Si: silicon with 1 B and 1 F added, and 3 Si removed, in charge state −1, structure 2e35a1 | PBEsol | energy from the start -0.28 eV
Al2O3: the α-Al2O3(0001) surface with 1 Cl, 1 F and 2 H added, and 1 O removed, structure 3cf809 | PBEsol | energy from the start 0.07 eV
C: diamond with 1 C and 3 H added, in charge state +1, structure e65a16 | PBEsol | energy from the start -1.90 eV
HfO2: polar orthorhombic HfO2 with 1 H added, in charge state +1, structure b92a80 | PBEsol | energy from the start -0.73 eV
InSe: monolayer InSe with 1 Au and 2 O added, and 1 Se removed, structure f363b7 | PBEsol | energy from the start -3.27 eV
configuration 006474 of GaN after removal of 1 Ga and incorporation of 1 F, 1 N and 1 Si | PBEsol | energy from the start -0.57 eV
SiO2: α-quartz with 1 B added, and 1 O and 1 Si removed, in charge state −1, structure 38d4db | PBEsol | energy from the start -4.01 eV
ZrO2: monoclinic ZrO2 with 1 C added and 3 O removed, in charge state −1, structure 763fc7 | r2SCAN | energy from the start -0.97 eV